Simulation summary

α-cristobalite SiO2(101) with 4.9 single silanols per nm², band of the Si-O stretch of OH bonded to Si (mixed with the motion of the slab's own bonds; the lower in wavenumber of 2 such; one mode per cell) at the reacting site before the step O-HfCl3* + H2O2 → O-HfCl2(OOH)* + HCl (earlier: HfCl4 binds at O-H and loses Cl as HCl), 1.6 nm² cell by rev-vdW-DF2 (remark: such values missed their lab check in r2SCAN+rVV10) => harmonic wavenumber 903 cm-1